Compound & Symmetry & Method & Mean Fermi velocity ⟨vF⟩ [10⁵ m/s] \\
\hline
ScBN2 & P-6m2 & PW91 & 2.049 \\